First-principles data

diamond cubic silicon, boron–gold complex (B(Si)–Au(Si)), minimum-energy configuration at every charge state by HSE06 => ΔE_f (q = +1, E_F = E_VBM) at a hydrostatic volume change ΔV/V_0 = -1.5% -137 meV, ΔE_f (q = +1, E_F = E_VBM) at a hydrostatic volume change ΔV/V_0 = +1.5% 129 meV, E_form(ε = -1%) − E_form(ε = 0), uniaxial σ ∥ [110], q = +1, E_F = E_V, lowest-energy orientation -21 meV, E_form(ε = +1%) − E_form(ε = 0), uniaxial σ ∥ [110], q = +1, E_F = E_V, lowest-energy orientation 34 meV
pristine InP(110), C atom (in CH3; bonded to 3 H, and to In of the surface) of the adsorbed product of the step InMe3 → InMe2* + Me*, θ = 0.68 nm⁻² by r²SCAN on r²SCAN+rVV10 geometries (remark: the product may have lower forms) => ground-state QTAIM charge of C -0.32 e, C Bader charge (core-hole state, incl. hole charge) -1.23 e, number of electrons gained by the adsorbate on core-hole formation from Bader analysis, which overestimates the charge transfer 0.42
O2/NiAl(100) (Al-terminated) by optB88-vdW//rev-vdW-DF2 (remark: the same calculation in rev-vdW-DF2 missed its lab check; some starts fell apart, so it may be short-lived) => adsorption energy, with more negative values meaning stronger binding -4.08 eV, E_form using H2O gas and H2 gas as references 0.69 eV
β-ZrF4(100) with one added ZrF4 unit, reaction ZrBr3* + F* → ZrFBr3(g) at the added Zr atom (originally bonded to 6 F), surface area of 1.54 nm² per cell by r²SCAN+rVV10 (remark: not checked against measurements; a state may be metastable) => E_des of the etch product 1.77 eV